With r2SCAN meta-GGA, we obtain for Zr3Ni12In [P-4m2] a modulus of rigidity of 86 GPa and a modulus of elasticity in tension of 223 GPa.